Computed values

* Na2S3 (Cmc2_1, no. 36): PBEsol ρ 2.296 g/cm3, mean nearest-neighbour (NN) spacing 2.417 Å, a 6.824 Å, lattice parameter b 9.022 Å, c-axis lattice parameter 6.679 Å, S-site bond distance averaged over the first neighbor shell 2.110 Å
* HfGeSi2O8 (P3m1, no. 156): r2SCAN ρ 2.937 g/cm3, mean nearest-neighbour (NN) spacing 1.670 Å, a 5.468 Å, c-axis lattice parameter 9.506 Å, ⟨d⟩ from the Hf site to its 4 NNs 1.895 Å